With B2GP-PLYP-D3(BJ)//ωB97X-D3(BJ), we obtain for the reaction WO(OH)(g) + e⁻ → W(OH)⁺(g) + O⁻(g) + e⁻ (remark: not checked against measurements) a thermochemical threshold at 0 K of 13.79 eV.

Calculations on the reaction SnFBr(g) + e⁻ → SnF⁺(g) + Br⁻(g) + e⁻ with CCSD(T)//ωB97X-D3(BJ) (remark: not checked against measurements) yield a thermochemical threshold at 0 K of 7.42 eV.

Calculations on the gas-phase ion-pair formation e⁻ + B(SH)2 → B(SH)⁺ + SH⁻ + e⁻ with ωB97M-V//ωB97X-D3(BJ) (remark: not checked against measurements) yield a thermochemical threshold at 0 K of 10.23 eV.

Calculations on the gas-phase dissociative electron attachment e⁻ + Hnacnac → CH3NC(CH3)CHCCH3⁻ + NHMe (parent molecule: N,N'-dimethyl-2,4-pentanediimine (enamine)) with B2GP-PLYP-D3(BJ)//ωB97X-D3(BJ) (remark: not checked against measurements) yield a thermochemical threshold at 0 K of 3.23 eV.